Calculated properties

- B diffusion along the Σ11 (113)[1-10] symmetric tilt grain boundary in bcc Mo: RPBE (remark: the same calculation in r2SCAN missed its lab check) activation enthalpy of diffusion in the [1-10] direction, including any defect formation enthalpy 1.97 eV, activation enthalpy of diffusion in the [33-2] direction, including any defect formation enthalpy 3.69 eV, minimum activation energy over directions, referenced to bulk diffusion 0.77 eV, Qgb − Qv + E_seg (minimum over directions, E_seg < 0 for segregation) -2.68 eV
- Mo diffusion along the (11-22)[1-100] symmetric tilt grain boundary in hcp Ru: r²SCAN (remark: this method missed its lab check) activation enthalpy of diffusion in the [1-100] direction, including any defect formation enthalpy 4.27 eV, activation enthalpy of diffusion in the [11-2-3] direction, including any defect formation enthalpy 3.60 eV, minimum activation energy over directions, referenced to bulk diffusion -1.66 eV, Qgb − Qv + E_seg (minimum over directions, E_seg < 0 for segregation) -1.82 eV
- F diffusion within the Σ5 symmetric tilt grain boundary with (210) boundary plane and [001] tilt axis in fcc Ir: RPBE (remark: the same calculation in r2SCAN missed its lab check) activation enthalpy of diffusion in the [001] direction, including any defect formation enthalpy 1.29 eV, activation enthalpy of diffusion in the [1-20] direction, including any defect formation enthalpy 1.41 eV, minimum activation energy over directions, referenced to bulk diffusion -1.52 eV, Qgb − Qv + E_seg (minimum over directions, E_seg < 0 for segregation) -2.86 eV
- Ar diffusion in fcc Rh (bulk): r²SCAN (remark: this method missed its lab check) Ea (diffusion, incl. any defect formation) 2.72 eV